{"formula": "perovskite BaTiO3 with 1 La for Ba and 1 Ga for Ti in 8 formula units", "case": "one quasi-random cell, stress-free", "xc": "LDA", "remark": "not checked against measurements", "E_form from 0.875 perovskite-type BaTiO₃ and 0.125 perovskite-type LaGaO₃ [meV per formula unit]": 12.5}